Calculated properties

compound, symmetry, functional, result, measured
D03-ordered triiron aluminide, -, DFT-PBEsol, density 7.121 g/cm3; mean NN distance 2.451 Å; lattice parameter a 5.661 Å; Fe-site bond length averaged over the 8 nearest neighbours 2.451 Å, "density = 6.72 g/cm³, a = 5.792 Å (BiF3 type (D03))"
GePt3Ru3Si2, P-62m, DFT-r2SCAN, density 13.11 g/cm3; mean NN distance 2.410 Å; lattice parameter a 6.181 Å; c-axis length 3.896 Å; Ru-site bond length averaged over the 11 nearest neighbours 2.798 Å, -
AlTiZn2, P4/mmm, DFT-r2SCAN, density 5.787 g/cm3; mean NN distance 2.737 Å; lattice parameter a 3.871 Å; c-axis length 3.937 Å; Ti-site bond length averaged over the 12 nearest neighbours 2.753 Å, -
Au3CaGeSn, P-6m2, DFT-PBEsol, density 10.60 g/cm3; mean NN distance 2.831 Å; lattice parameter a 5.900 Å; c-axis length 4.272 Å; Au-site bond length averaged over the 8 nearest neighbours 2.841 Å, -
AlInN2, Pmm2, DFT-r2SCAN, density 5.510 g/cm3; mean NN distance 1.992 Å; lattice parameter a 3.298 Å; b lattice parameter 3.298 Å; c-axis length 14.11 Å; N-site bond length averaged over the 4 nearest neighbours 2.031 Å, -
AlNaSi, P-6m2, DFT-r2SCAN, density 1.808 g/cm3; mean NN distance 2.733 Å; lattice parameter a 4.168 Å; c-axis length 4.767 Å; Na-site bond length averaged over the 18 nearest neighbours 3.647 Å, -
CuO2Sb2Y2Zn, P-4m2, DFT-r2SCAN, density 6.349 g/cm3; mean NN distance 2.455 Å; lattice parameter a 3.956 Å; c-axis length 9.732 Å; Sb-site bond length averaged over the 4 nearest neighbours 2.660 Å, -
CuMo2O8Y, P-1, DFT-PBEsol, density 5.208 g/cm3; mean NN distance 1.854 Å; lattice parameter a 4.952 Å; b lattice parameter 5.989 Å; c-axis length 6.004 Å; Mo-site bond length averaged over the 6 nearest neighbours 1.957 Å, -